Relaxed structures from a DFT study of these cases:
- a 2-atom Pd cluster on α-cristobalite SiO2(101) with 2.4 OSiMe3 and 2.4 OH per nm²
- a single Pd adatom on α-cristobalite SiO2(101) with 2.4 OSiMe3 and 2.4 OH per nm²
- a 3-atom Pd cluster on α-cristobalite SiO2(101) with 2.4 OSiMe3 and 2.4 OH per nm²
- a 4-atom Pd cluster on α-cristobalite SiO2(101) with 2.4 OSiMe3 and 2.4 OH per nm²
- a 5-atom Pd cluster on α-cristobalite SiO2(101) with 2.4 OSiMe3 and 2.4 OH per nm²
- a 6-atom Pd cluster on α-cristobalite SiO2(101) with 2.4 OSiMe3 and 2.4 OH per nm²

They can include metastable forms and reference structures, such as a clean host or a free molecule. Learned potentials proposed many of the starting structures, and made any amorphous part.

A slab (C12H48O64Pd4Si36, net moment 2 μB), relaxed in PBEsol with the first 40 atoms held:
164
Lattice="12.8567 0 0 -2.0524 12.6918 0 0 0 30.6" pbc="T T F"
H 7.08 2.814 2
H 3.353 5.987 2
H -0.375 9.16 2
H 8.755 12.333 2
H 1.73 0.184 2.474
H 10.859 3.357 2.474
H 7.132 6.53 2.474
H 3.405 9.703 2.474
O 5.86 1.102 3.332
O 2.133 4.275 3.332
O 11.262 7.448 3.332
O 7.535 10.621 3.332
Si 6.589 2.542 3.355
Si 2.862 5.715 3.355
Si -0.866 8.888 3.355
Si 8.264 12.061 3.355
Si 2.254 0.294 3.843
O 9.266 0.518 3.774
Si 11.383 3.467 3.843
O 5.539 3.691 3.774
Si 7.656 6.64 3.843
O 1.812 6.864 3.774
Si 3.929 9.813 3.843
O 10.942 10.037 3.774
O 0 2.816 3.898
O 9.129 5.989 3.898
O 5.402 9.162 3.898
O 1.675 12.335 3.898
Si 5.232 0.017 4.345
O 2.383 1.84 4.29
Si 1.505 3.19 4.345
O 11.512 5.013 4.29
Si 10.634 6.363 4.345
O 7.785 8.186 4.29
Si 6.907 9.536 4.345
O 4.058 11.358 4.29
O 7.806 2.577 4.414
O 4.078 5.75 4.414
O 0.351 8.923 4.414
O 9.48 12.096 4.414
Si 9.103 1.722 4.843
O 10.417 2.668 4.885
Si 5.379 4.89 4.861
O 6.687 5.847 4.882
Si 1.651 8.067 4.851
O 2.963 9.016 4.882
Si 10.782 11.23 4.863
O -0.772 12.196 4.883
O 1.566 3.844 5.839
O 10.686 6.988 5.843
O 5.262 0.608 5.862
O 6.934 10.144 5.864
O 8.834 1.136 6.325
O 1.415 7.481 6.34
O 10.609 10.597 6.348
O 5.185 4.301 6.36
O 0.438 1.942 7.179
Si 1.112 3.411 7.334
O 9.528 5.115 7.255
Si 10.217 6.581 7.339
O 5.806 8.282 7.315
Si 4.837 0.222 7.385
Si 6.487 9.751 7.377
O 2.128 11.433 7.363
O 11.064 0.578 7.603
O 3.604 6.893 7.708
Si 9.578 1.2 7.757
O 7.342 3.746 7.827
Si 5.84 4.359 7.846
Si 2.119 7.537 7.797
Si -1.604 10.686 7.842
O 3.748 1.294 7.925
O -0.011 4.425 7.924
O 9.128 7.647 7.88
O -0.102 10.088 7.891
O 5.404 10.807 7.968
Si 12.536 0.917 8.171
O 9.726 2.716 8.325
Si 8.852 4.086 8.316
Si 5.064 7.248 8.323
O -1.524 12.247 8.287
O 6.122 0.31 8.374
O 2.344 3.435 8.38
O 5.942 5.885 8.406
O 11.479 6.61 8.357
O 2.246 9.038 8.392
O 7.739 9.792 8.406
Si 1.398 10.438 8.428
O 8.739 0.319 8.811
O 1.232 6.639 8.809
Si 3.605 2.56 8.926
O 4.936 3.491 8.865
Si -0.113 5.737 8.878
Si 8.991 8.895 8.915
O 10.333 9.814 8.856
Si 5.325 12.129 8.912
O 12.472 1.551 9.689
O 8.935 4.643 9.842
O 4.978 7.82 9.848
H 11.976 2.372 9.855
O 1.482 11.073 9.907
H 4.483 8.647 9.975
H 8.386 5.409 10.084
O 3.361 2.087 10.445
O -0.308 5.303 10.427
O 8.778 8.325 10.405
H -0.143 8.327 10.506
H 0.688 11.198 10.512
O 5.184 11.743 10.477
H 7.677 2.186 10.828
H 11.003 7.91 10.943
Pd 0.607 0.161 11.187
H 6.694 6.128 11.165
H 6.313 9.776 11.164
H 6.017 1.722 11.281
C -0.816 7.964 11.308
Pd -1.252 10.303 11.394
H 7.929 11.937 11.427
H 2.189 6.784 11.546
C 7.072 1.682 11.598
H 0.945 3.611 11.56
H 4.023 4.837 11.779
Si -0.212 6.263 11.804
Si 8.031 8.111 11.886
Si 5.566 12.613 11.862
H 9.863 0.972 11.967
Si 3.146 2.52 12.042
H 8.191 5.596 12.028
C 7.397 6.358 11.984
C 6.621 9.299 12.104
H 5.318 3.712 12.248
H -0.723 8.615 12.235
C 7.436 12.649 12.167
H 0.752 1.986 12.327
C 1.353 2.931 12.322
H 3.738 0.151 12.447
C 4.261 3.97 12.414
C 1.547 6.454 12.378
Pd 9.588 11.547 12.351
H 7.178 2.261 12.531
H 5.742 8.784 12.527
H 10.514 5.406 12.739
H 1.968 5.527 12.792
H 6.927 10.094 12.804
H 6.818 6.259 12.919
Pd 0.036 11.871 12.931
H 3.578 11.663 12.976
C 3.577 1.046 13.123
C 11.561 5.448 13.077
H 9.697 9.451 13.138
H 1.59 7.23 13.161
H 7.671 12.386 13.225
H 1.218 3.384 13.32
H 11.9 4.415 13.255
H 10.07 7.711 13.326
C 9.242 8.431 13.263
C 4.624 11.841 13.272
H 4.147 4.282 13.466
H 5.052 10.882 13.595
H 4.488 1.149 13.733
H 2.721 0.868 13.842
H 11.596 5.987 14.037
H 4.622 12.523 14.138
H 8.701 8.418 14.224

A slab (C12H48O64Pd4Si36, net moment 2 μB), relaxed in rev-vdW-DF2 with the first 40 atoms held:
164
Lattice="12.8567 0 0 -2.0524 12.6918 0 0 0 30.6" pbc="T T F"
H 7.08 2.814 2
H 3.353 5.987 2
H -0.375 9.16 2
H 8.755 12.333 2
H 1.73 0.184 2.474
H 10.859 3.357 2.474
H 7.132 6.53 2.474
H 3.405 9.703 2.474
O 5.86 1.102 3.332
O 2.133 4.275 3.332
O 11.262 7.448 3.332
O 7.535 10.621 3.332
Si 6.589 2.542 3.355
Si 2.862 5.715 3.355
Si -0.866 8.888 3.355
Si 8.264 12.061 3.355
Si 2.254 0.294 3.843
O 9.266 0.518 3.774
Si 11.383 3.467 3.843
O 5.539 3.691 3.774
Si 7.656 6.64 3.843
O 1.812 6.864 3.774
Si 3.929 9.813 3.843
O 10.942 10.037 3.774
O 0 2.816 3.898
O 9.129 5.989 3.898
O 5.402 9.162 3.898
O 1.675 12.335 3.898
Si 5.232 0.017 4.345
O 2.383 1.84 4.29
Si 1.505 3.19 4.345
O 11.512 5.013 4.29
Si 10.634 6.363 4.345
O 7.785 8.186 4.29
Si 6.907 9.536 4.345
O 4.058 11.358 4.29
O 7.806 2.577 4.414
O 4.078 5.75 4.414
O 0.351 8.923 4.414
O 9.48 12.096 4.414
Si 9.102 1.72 4.85
O 10.419 2.669 4.894
Si 5.378 4.887 4.869
O 6.689 5.847 4.892
Si 1.648 8.064 4.856
O 2.965 9.014 4.893
Si 10.781 11.227 4.872
O -0.77 12.194 4.892
O 1.568 3.849 5.839
O 10.687 6.997 5.844
O 5.255 0.633 5.854
O 6.927 10.149 5.867
O 8.833 1.12 6.33
O 1.391 7.464 6.339
O 5.183 4.285 6.366
O 10.604 10.584 6.357
O 0.391 1.948 7.167
O 9.484 5.126 7.24
Si 1.068 3.422 7.322
Si 10.181 6.596 7.332
O 5.761 8.285 7.303
O 2.08 11.439 7.313
Si 4.781 0.237 7.363
Si 6.443 9.76 7.374
O 11.043 0.541 7.661
O 3.576 6.851 7.715
Si 9.559 1.187 7.774
Si 2.096 7.518 7.799
O 9.082 7.673 7.844
O 3.676 1.309 7.884
O 7.323 3.721 7.877
Si 5.823 4.347 7.862
O -0.066 4.454 7.868
O -0.121 10.059 7.938
Si -1.619 10.678 7.861
O 5.345 10.821 7.94
Si 12.528 0.913 8.188
O 9.726 2.714 8.323
Si 8.847 4.085 8.32
Si 5.037 7.239 8.319
O -1.515 12.247 8.292
O 6.053 0.33 8.374
O 2.277 3.454 8.403
O 5.934 5.883 8.409
O 11.42 6.622 8.384
O 2.256 9.033 8.369
O 7.677 9.802 8.434
Si 1.401 10.433 8.409
O 8.677 0.33 8.817
O 1.185 6.65 8.821
Si 3.547 2.562 8.912
O 4.887 3.489 8.869
Si -0.16 5.736 8.866
Si 8.944 8.9 8.913
O 10.287 9.826 8.87
Si 5.257 12.137 8.9
O 12.5 1.573 9.701
O 8.97 4.662 9.843
O 4.936 7.827 9.843
H 11.986 2.383 9.874
O 1.555 11.1 9.874
H 4.399 8.628 9.971
H 8.473 5.467 10.066
O 3.308 2.055 10.426
O -0.335 5.244 10.403
O 8.742 8.279 10.39
H 0.803 11.227 10.516
O 5.101 11.757 10.467
H -0.221 8.283 10.598
H 7.487 2.241 10.683
H 10.92 7.837 10.93
H 5.853 1.722 11.143
H 6.598 6.123 11.06
H 6.255 9.737 11.114
Pd 0.726 0.194 11.242
C -0.923 7.871 11.348
H 7.859 12.166 11.262
C 6.901 1.742 11.47
H 3.904 4.93 11.547
Pd -1.248 10.325 11.466
H 0.937 3.615 11.585
H 2.093 6.767 11.601
Si 7.54 0.019 11.801
H 9.748 1.185 11.782
Si -0.298 6.168 11.811
C 7.234 6.348 11.93
Si 7.964 8.072 11.863
C 9.418 0.161 12.013
Si 3.168 2.591 12.009
H 5.284 3.908 11.989
H 7.985 5.553 12.054
C 6.637 9.357 12.069
C 4.231 4.118 12.215
Pd 9.529 11.637 12.205
H -0.892 8.481 12.29
H 0.774 2.032 12.417
H 6.975 2.363 12.377
C 1.374 2.968 12.356
C 1.444 6.447 12.431
H 3.901 0.282 12.518
H 10.433 5.202 12.631
H 5.787 8.952 12.637
H 7.047 10.205 12.635
H 6.576 6.297 12.813
H 1.903 5.577 12.911
C 11.458 5.274 13.025
Pd 0.178 11.839 12.959
C 3.714 1.193 13.147
H 3.643 11.618 13.05
H 7.672 12.617 13.057
H 11.823 4.25 13.193
H 4.172 4.493 13.25
H 1.423 7.269 13.166
H 9.669 9.261 13.23
H 1.275 3.457 13.34
H 9.925 7.496 13.341
C 9.159 8.279 13.282
C 4.667 11.941 13.293
H 4.634 1.385 13.718
H 5.217 11.069 13.667
H 2.904 0.987 13.89
H 11.423 5.785 13.998
H 4.607 12.676 14.112
H 8.578 8.253 14.221

A slab (C12H48O64Pd4Si36, net moment 2 μB), relaxed in PBEsol with the first 40 atoms held:
164
Lattice="12.8567 0 0 -2.0524 12.6918 0 0 0 30.6" pbc="T T F"
H 7.08 2.814 2
H 3.353 5.987 2
H -0.375 9.16 2
H 8.755 12.333 2
H 1.73 0.184 2.474
H 10.859 3.357 2.474
H 7.132 6.53 2.474
H 3.405 9.703 2.474
O 5.86 1.102 3.332
O 2.133 4.275 3.332
O 11.262 7.448 3.332
O 7.535 10.621 3.332
Si 6.589 2.542 3.355
Si 2.862 5.715 3.355
Si -0.866 8.888 3.355
Si 8.264 12.061 3.355
Si 2.254 0.294 3.843
O 9.266 0.518 3.774
Si 11.383 3.467 3.843
O 5.539 3.691 3.774
Si 7.656 6.64 3.843
O 1.812 6.864 3.774
Si 3.929 9.813 3.843
O 10.942 10.037 3.774
O 0 2.816 3.898
O 9.129 5.989 3.898
O 5.402 9.162 3.898
O 1.675 12.335 3.898
Si 5.232 0.017 4.345
O 2.383 1.84 4.29
Si 1.505 3.19 4.345
O 11.512 5.013 4.29
Si 10.634 6.363 4.345
O 7.785 8.186 4.29
Si 6.907 9.536 4.345
O 4.058 11.358 4.29
O 7.806 2.577 4.414
O 4.078 5.75 4.414
O 0.351 8.923 4.414
O 9.48 12.096 4.414
Si 9.106 1.721 4.846
Si 1.651 8.068 4.85
O 10.416 2.673 4.884
Si 5.379 4.891 4.86
O 6.687 5.848 4.882
O 2.963 9.018 4.882
Si 10.779 11.229 4.866
O -0.771 12.191 4.884
O 1.558 3.854 5.835
O 10.68 7 5.838
O 5.252 0.592 5.868
O 6.943 10.159 5.853
O 8.879 1.117 6.328
O 1.421 7.485 6.34
O 5.186 4.302 6.359
O 10.584 10.613 6.361
O 0.455 1.94 7.178
Si 1.117 3.416 7.331
O 9.512 5.161 7.281
Si 10.233 6.611 7.346
O 5.851 8.303 7.332
Si 4.833 0.229 7.399
Si 6.509 9.782 7.371
O 2.128 11.44 7.429
O 11.096 0.585 7.685
O 3.634 6.929 7.68
Si 9.606 1.214 7.77
O 7.349 3.753 7.819
Si 5.848 4.365 7.841
Si 2.136 7.538 7.792
O -0.109 10.064 7.829
Si -1.593 10.703 7.838
O 3.747 1.31 7.92
O -0.018 4.404 7.945
O 9.18 7.707 7.9
O 5.421 10.839 7.945
Si 12.585 0.927 8.208
O 9.75 2.744 8.287
Si 8.855 4.098 8.318
O 11.518 6.624 8.331
Si 5.087 7.264 8.319
O -1.476 12.254 8.298
O 6.129 0.336 8.372
O 2.359 3.46 8.362
O 5.953 5.893 8.396
O 2.229 9.033 8.409
O 7.776 9.855 8.38
Si 1.364 10.421 8.445
O 8.74 0.356 8.823
O 1.274 6.601 8.788
Si 3.608 2.577 8.92
O 4.946 3.5 8.864
Si -0.094 5.737 8.874
Si 8.995 8.944 8.934
O 10.351 9.872 8.916
Si 5.334 12.153 8.901
O 12.592 1.584 9.719
O 4.988 7.82 9.847
H 12.229 2.478 9.856
O 8.936 4.614 9.855
O 1.32 11.023 9.941
H 4.542 8.674 9.976
H 8.333 5.32 10.148
H -0.244 8.343 10.296
O 3.349 2.109 10.436
O -0.298 5.337 10.43
O 8.719 8.393 10.415
H 0.45 11.042 10.455
O 5.176 11.732 10.454
H 10.945 7.905 10.828
H 7.734 2.185 10.912
Pd -1.548 10.437 11.139
H 6.027 1.749 11.187
H 6.786 6.065 11.184
C -0.867 8.024 11.151
H 6.334 9.871 11.347
Pd 0.529 0.344 11.417
H 3.956 4.978 11.518
H 2.176 6.944 11.492
H 9.876 0.641 11.592
C 7.044 1.675 11.604
H 0.908 3.661 11.554
Si -0.219 6.378 11.755
Si 8.021 8.107 11.91
Si 5.487 12.589 11.864
Si 3.167 2.654 12.005
H 5.294 3.92 12.024
H 8.322 5.599 12.031
C 7.49 6.32 11.996
H -0.785 8.783 11.986
H 7.739 11.546 12.027
C 4.238 4.17 12.212
C 6.512 9.164 12.171
C 7.336 12.591 12.244
C 1.368 3.023 12.323
C 1.536 6.612 12.325
H 5.615 8.533 12.266
H 0.77 2.07 12.414
H 7.067 2.227 12.558
H 1.971 5.696 12.749
Pd 9.516 11.732 12.714
H 10.533 5.517 12.751
H 6.924 6.184 12.933
H 3.434 11.684 12.876
H 3.045 0.409 12.992
H 4.734 1.037 13.118
C 11.583 5.594 13.072
H 1.562 7.395 13.101
H 6.632 9.742 13.1
C 3.673 1.31 13.186
H 4.163 4.566 13.238
H 9.589 9.543 13.18
C 4.481 11.778 13.203
H 9.524 0.196 13.304
H 1.255 3.516 13.304
H 11.945 4.575 13.283
H 10.131 7.839 13.254
C 9.238 8.479 13.262
Pd -0.877 11.528 13.307
H 4.849 10.77 13.441
H 11.617 6.168 14.011
H 4.498 12.378 14.127
H 3.465 1.642 14.218
H 8.736 8.359 14.237

A slab (C12H48O64Pd4Si36, net moment 2 μB), relaxed in rev-vdW-DF2 with the first 40 atoms held:
164
Lattice="12.8567 0 0 -2.0524 12.6918 0 0 0 30.6" pbc="T T F"
H 7.08 2.814 2
H 3.353 5.987 2
H -0.375 9.16 2
H 8.755 12.333 2
H 1.73 0.184 2.474
H 10.859 3.357 2.474
H 7.132 6.53 2.474
H 3.405 9.703 2.474
O 5.86 1.102 3.332
O 2.133 4.275 3.332
O 11.262 7.448 3.332
O 7.535 10.621 3.332
Si 6.589 2.542 3.355
Si 2.862 5.715 3.355
Si -0.866 8.888 3.355
Si 8.264 12.061 3.355
Si 2.254 0.294 3.843
O 9.266 0.518 3.774
Si 11.383 3.467 3.843
O 5.539 3.691 3.774
Si 7.656 6.64 3.843
O 1.812 6.864 3.774
Si 3.929 9.813 3.843
O 10.942 10.037 3.774
O 0 2.816 3.898
O 9.129 5.989 3.898
O 5.402 9.162 3.898
O 1.675 12.335 3.898
Si 5.232 0.017 4.345
O 2.383 1.84 4.29
Si 1.505 3.19 4.345
O 11.512 5.013 4.29
Si 10.634 6.363 4.345
O 7.785 8.186 4.29
Si 6.907 9.536 4.345
O 4.058 11.358 4.29
O 7.806 2.577 4.414
O 4.078 5.75 4.414
O 0.351 8.923 4.414
O 9.48 12.096 4.414
Si 9.104 1.718 4.851
O 10.418 2.672 4.894
Si 5.378 4.888 4.867
O 6.688 5.848 4.892
Si 1.649 8.065 4.857
O 2.965 9.016 4.892
Si 10.779 11.226 4.873
O -0.769 12.19 4.894
O 1.568 3.855 5.836
O 10.68 7.01 5.839
O 5.244 0.616 5.861
O 6.934 10.163 5.857
O 8.869 1.104 6.331
O 1.404 7.468 6.343
O 5.183 4.284 6.363
O 10.58 10.596 6.365
O 0.414 1.947 7.171
Si 1.082 3.426 7.323
O 9.479 5.16 7.25
Si 10.193 6.621 7.337
O 5.799 8.305 7.322
Si 4.784 0.245 7.379
Si 6.46 9.789 7.368
O 2.085 11.446 7.383
O 11.076 0.55 7.716
O 3.604 6.88 7.707
Si 9.589 1.198 7.78
Si 2.114 7.522 7.801
O 3.681 1.322 7.889
O 7.336 3.723 7.857
O -0.063 4.443 7.878
Si 5.836 4.35 7.852
O 9.118 7.717 7.866
O -0.128 10.035 7.878
Si -1.612 10.689 7.853
O 5.359 10.852 7.92
Si 12.573 0.92 8.215
O 9.754 2.736 8.286
Si 8.855 4.093 8.312
Si 5.066 7.248 8.321
O -1.476 12.248 8.299
O 6.068 0.358 8.372
O 2.297 3.474 8.394
O 5.956 5.888 8.393
O 11.452 6.636 8.361
O 2.247 9.033 8.389
O 7.709 9.862 8.408
Si 1.368 10.417 8.43
O 8.692 0.356 8.824
O 1.218 6.627 8.811
Si 3.56 2.578 8.916
O 4.906 3.497 8.865
Si -0.143 5.738 8.863
Si 8.941 8.94 8.93
O 10.303 9.868 8.917
Si 5.273 12.161 8.89
O 12.595 1.588 9.725
O 8.973 4.641 9.843
H 12.167 2.449 9.885
O 4.971 7.814 9.851
O 1.384 11.041 9.925
H 4.467 8.634 9.993
H 8.383 5.36 10.123
O 3.322 2.082 10.432
O -0.332 5.268 10.404
O 8.674 8.353 10.404
O 5.103 11.75 10.447
H -0.309 8.32 10.45
H 0.542 11.087 10.461
H 7.669 2.232 10.774
H 10.867 7.802 10.834
H 5.965 1.801 11.055
H 6.7 6.027 11.094
C -0.975 7.913 11.232
Pd -1.585 10.437 11.179
H 6.258 9.819 11.264
H 3.876 5.039 11.351
Pd 0.636 0.347 11.454
H 9.813 0.786 11.481
C 6.977 1.749 11.481
H 2.082 6.897 11.527
H 0.908 3.647 11.559
H 5.267 4.047 11.836
Si -0.298 6.257 11.775
H 7.732 11.703 11.849
Si 5.439 12.673 11.815
Si 7.941 8.068 11.89
Si 3.188 2.707 11.984
C 7.341 6.293 11.951
C 9.356 0.016 12.121
C 4.215 4.271 12.063
H 8.152 5.557 12.062
H -0.975 8.601 12.11
C 6.493 9.217 12.152
C 1.388 3.049 12.345
H 6.994 2.341 12.41
C 1.446 6.58 12.368
H 5.59 8.643 12.414
H 0.798 2.108 12.491
H 10.465 5.279 12.675
H 6.706 6.192 12.848
Pd 9.532 11.831 12.766
H 1.92 5.721 12.854
H 3.444 11.741 12.931
H 3.366 0.454 12.965
C 11.496 5.392 13.043
H 6.721 9.901 12.983
H 4.176 4.711 13.073
H 1.419 7.41 13.094
H 9.546 0.272 13.184
C 3.789 1.443 13.216
H 11.887 4.385 13.25
H 9.572 9.374 13.233
C 4.494 11.894 13.223
H 4.881 1.366 13.264
H 1.299 3.587 13.304
H 9.981 7.635 13.307
C 9.149 8.348 13.285
Pd -0.861 11.484 13.383
H 4.91 10.919 13.504
H 11.468 5.946 13.993
H 4.509 12.539 14.114
H 3.42 1.71 14.219
H 8.598 8.257 14.237

A slab (C12H48O64Pd5Si36, net moment 2 μB), relaxed in r2SCAN+rVV10 with the first 40 atoms held:
165
Lattice="12.8567 0 0 -2.0524 12.6918 0 0 0 30.6" pbc="T T F"
H 7.08 2.814 2
H 3.353 5.987 2
H -0.375 9.16 2
H 8.755 12.333 2
H 1.73 0.184 2.474
H 10.859 3.357 2.474
H 7.132 6.53 2.474
H 3.405 9.703 2.474
O 5.86 1.102 3.332
O 2.133 4.275 3.332
O 11.262 7.448 3.332
O 7.535 10.621 3.332
Si 6.589 2.542 3.355
Si 2.862 5.715 3.355
Si -0.866 8.888 3.355
Si 8.264 12.061 3.355
Si 2.254 0.294 3.843
O 9.266 0.518 3.774
Si 11.383 3.467 3.843
O 5.539 3.691 3.774
Si 7.656 6.64 3.843
O 1.812 6.864 3.774
Si 3.929 9.813 3.843
O 10.942 10.037 3.774
O 0 2.816 3.898
O 9.129 5.989 3.898
O 5.402 9.162 3.898
O 1.675 12.335 3.898
Si 5.232 0.017 4.345
O 2.383 1.84 4.29
Si 1.505 3.19 4.345
O 11.512 5.013 4.29
Si 10.634 6.363 4.345
O 7.785 8.186 4.29
Si 6.907 9.536 4.345
O 4.058 11.358 4.29
O 7.806 2.577 4.414
O 4.078 5.75 4.414
O 0.351 8.923 4.414
O 9.48 12.096 4.414
Si 9.103 1.722 4.835
Si 5.377 4.893 4.846
Si 1.648 8.068 4.836
O 10.409 2.672 4.865
O 6.681 5.846 4.863
O 2.956 9.015 4.863
Si 10.779 11.232 4.856
O -0.777 12.191 4.864
O 5.243 0.637 5.837
O 1.554 3.837 5.831
O 10.658 6.999 5.831
O 6.948 10.154 5.841
O 8.884 1.123 6.311
O 5.188 4.3 6.333
O 1.417 7.473 6.313
O 10.608 10.618 6.345
O 0.42 1.939 7.173
Si 4.795 0.213 7.332
Si 1.096 3.402 7.315
O 9.534 5.135 7.264
Si 10.219 6.599 7.331
O 5.847 8.263 7.269
Si 6.488 9.744 7.332
O 2.097 11.425 7.259
O 11.068 0.588 7.713
O 3.617 6.918 7.662
Si 9.574 1.188 7.763
O 7.341 3.766 7.797
Si 5.835 4.345 7.811
Si 2.127 7.53 7.756
Si -1.614 10.704 7.835
O 3.704 1.255 7.9
O -0.008 4.423 7.908
O 9.154 7.664 7.91
O -0.123 10.09 7.881
O 5.379 10.783 7.876
Si 12.561 0.926 8.207
O 6.085 0.283 8.299
O 9.688 2.708 8.307
O 2.337 3.419 8.34
Si 8.847 4.088 8.288
O 11.505 6.624 8.302
Si 5.079 7.243 8.265
O 2.228 9.037 8.326
Si 1.397 10.433 8.337
O -1.513 12.251 8.295
O 5.91 5.863 8.381
O 7.731 9.812 8.356
O 8.685 0.296 8.758
O 4.934 3.439 8.785
Si -0.102 5.748 8.831
O 1.253 6.625 8.758
Si 5.282 12.098 8.813
Si 3.59 2.54 8.87
Si 8.968 8.932 8.903
O 10.309 9.853 8.856
O -0.252 1.597 9.7
O 8.923 4.645 9.807
O 5.001 7.848 9.768
O 1.521 11.117 9.788
H 12.069 2.375 9.891
H 4.591 8.711 9.887
H 8.37 5.392 10.052
O 5.085 11.662 10.347
O 3.357 2.099 10.398
O -0.307 5.35 10.378
H -0.295 8.392 10.385
O 8.684 8.412 10.39
H 0.735 11.244 10.376
H 7.521 2.039 10.592
H 10.897 7.917 10.825
H 5.807 1.739 10.896
H 3.779 5.12 11.008
H 6.776 6.086 11.114
C -0.936 8.001 11.185
C 6.806 1.647 11.322
H 6.29 9.881 11.315
Pd -1.412 10.494 11.251
Pd 0.832 0.357 11.406
H 0.883 3.649 11.445
H 5.207 4.224 11.522
H 2.09 7.008 11.496
H 9.585 0.465 11.558
Si -0.272 6.343 11.72
Si 5.179 12.574 11.733
C 4.168 4.445 11.776
Pd 9.2 11.923 11.77
Si 3.208 2.85 11.877
C 7.439 6.342 11.947
Si 7.972 8.128 11.867
H 8.256 5.623 12.01
H -0.889 8.675 12.069
C 6.441 9.159 12.116
H 6.868 2.292 12.203
C 1.403 3.112 12.237
H 5.561 8.513 12.152
C 1.46 6.655 12.317
C 6.955 12.604 12.334
H 0.871 2.157 12.43
H 2.976 11.793 12.441
H 7.352 11.576 12.5
H 10.497 5.413 12.636
Pd 0.555 11.615 12.619
H 4.164 4.986 12.724
H 1.94 5.787 12.763
H 6.838 6.215 12.853
C 3.979 11.76 12.902
C 11.524 5.508 12.994
H 4.242 10.71 13.047
H 1.43 7.449 13.07
H 6.501 9.701 13.062
H 4.931 1.584 13.195
H 1.294 3.675 13.169
H 11.895 4.501 13.196
H 10.028 7.788 13.236
C 9.185 8.477 13.229
H 9.582 9.501 13.153
H 9.104 0.471 13.267
H 3.315 0.825 13.275
C 3.866 1.789 13.253
Pd -1.848 11.794 13.576
H 11.509 6.058 13.938
H 3.921 12.242 13.879
H 3.662 2.283 14.208
H 8.67 8.384 14.19
